First-principles data

Q: What does r2SCAN meta-GGA give for SnHg₂NiLi₄ (R3m)?
A: The mean atomic volume is 16 Å³/atom.

Q: What does PET-OMat-S (machine-learned potential) give for indium niobate (Cmmm) ((010) biaxial strain, ε = +3.6%)?
A: The strain energy per atom is 46.63 meV per atom and the average in-plane normal stress (+ tensile, − compressive) is 14.81 GPa.